Computed values

Q: What does r2SCAN+rVV10 give for a single gold adatom on a bare InAs(110) surface?
A: The closest As separation at the diffusion saddle point (lowest-barrier hop) is 2.69 Å, the z_TS − z_top(clean) for the lowest-barrier hop is 0.44 Å, the Bader charge at the saddle point for the most favorable hop is -0.29 e and the abs(μ_spin) on the adatom (Hirshfeld, easiest-hop saddle) is 0.26 μ_B.